| crystal | system | theory | remark | ΔE(upright or heaped − flat-lying) [eV] |
|---|---|---|---|---|
| a 4-atom Mn cluster on bare wurtzite ZnO(10-10) | unreacted with the surface | HSE06+D3(BJ)//r2SCAN+rVV10 | the same calculation in r2SCAN+rVV10 missed its lab check; rests on an intact structure that is metastable against reacting with the surface; the program warned about an electronic state; the flat form isn't level | -0.09 |
| 4-atom Mn cluster supported on H-covered Ru(0001) (one full layer of H, all in fcc hollows) | adsorbed without reacting with the surface | r2SCAN+rVV10 | this method missed its lab check; a larger cell may hold a lower, longer shape; rests on an intact structure that is metastable against reacting with the surface | 1.02 |
| cluster of 3 ruthenium atoms on hydroxylated monoclinic HfO$_{2}$($\bar{1}$11) with terminal and bridging OH densities of 2.3 and 2.3 per nm² | adsorbed without reacting with the surface | r2SCAN+rVV10 | this method missed its lab check; rests on an intact structure that is metastable against reacting with the surface | 0.35 |
| In4 adsorbed on single-layer 1T-HfS$_{2}$ | adsorbed without reacting with the surface | DFT (PBEsol) | the same calculation in r2SCAN+rVV10 missed its lab check; a larger cell may hold a lower, longer shape | 0.79 |
| supported Mg2 cluster on low-cristobalite SiO$_{2}$(101) covered with OSiMe3 at 2.4 groups/nm² and OH at 2.4 groups/nm² | adsorbed without reacting with the surface | rev-vdW-DF2 | the same calculation in r2SCAN+rVV10 missed its lab check; an atom lies within the surface | -0.05 |
| Mn2 adsorbed on single-layer 1T-PtSe$_{2}$ | adsorbed without reacting with the surface | r2SCAN+rVV10 | this method missed its lab check; rests on an intact structure that is metastable against reacting with the surface; the heaped form may be barely stable, or a saddle; its magnetic state differs between methods; the flat form isn't level | 1.76 |
| Pt_6/θ-TaN(0001) with 1 ML NH occupying the next N sites | adsorbed without reacting with the surface | DFT (PBEsol) | the same calculation in r2SCAN+rVV10 missed its lab check; a lower flat form between the capping groups may have been missed; a larger cell may hold a lower, longer shape; rests on an intact structure that is metastable against reacting with the surface; an idealized termination | -0.82 |